Calculated properties

DD-RSH-CAM predicts that As incorporated on the F sublattice in fluorite CaF2 has a minimum As–Ca interatomic distance in charge state -2 of 2.62 Å and an off-centre displacement of the As atom at charge -2 of 0.90 Å.